Simulation summary

compound; case; theory; remark; ¹¹⁵In nuclear quadrupole coupling constant (C_Q) [MHz]
low-density a-InGaZnO4 (ρ = 4.75 g/cm³); In atom (bonded to 6 O at 2.08 to 2.32 Å), defect-free quenched configuration #8; HSE06 on r2SCAN geometries; "such values missed their lab check, which had only other elements; a learned potential made the glass"; 183